Calculated properties

Be$_{2}$B$_{2}$O$_{5}$ (Cm)
functional: r2SCAN, harmonic
minimum optical phonon frequency at q = 0 (r2SCAN, imaginary given as negative): 336 cm-1
highest q = 0 phonon frequency from the analytic part of the r2SCAN dynamical matrix: 1228 cm-1
lowest cell-doubling phonon frequency (r2SCAN, negative if imaginary): 129 cm-1
phonon ω$_{min}$ (r2SCAN, negative if imaginary, else 0): 0 cm-1
highest lattice vibrational frequency from the r2SCAN meta-GGA: 1328 cm-1
first moment of the normalized r2SCAN phonon density of states: 683 cm-1